Computed values

compound; space group; expt.; method; result
Mn3PtGe; No. 198; -; DFT-r2SCAN; "crystal density 9.39 g/cc; E_hull (compound itself excluded from the hull) 69 meV atom⁻¹; energy of cohesion 4.20 eV per atom; DOS at the Fermi level 0.68 per eV per atom"
ScO(NH2); No. 59; -; r2SCAN+rVV10; "crystal density 2.61 g/cc; E_hull (compound itself excluded from the hull) 12 meV atom⁻¹; energy of cohesion 5.09 eV per atom"
hexagonal manganese monoantimonide; -; density 6.9 g/cm³; DFT-r2SCAN; "crystal density 6.79 g/cc; energy of cohesion 3.12 eV per atom; DOS at the Fermi level 0.41 per eV per atom"
CeThN3; No. 14; -; DFT-PBEsol; crystal density 9.18 g/cc